PET-OMat-S (machine-learned potential) predicts that a neutral gallium monovacancy (V_Ga) in Zr₂GaN (#160) (relative to the pure elements, supercell of 28 atoms) has a formation enthalpy of 2.3 eV.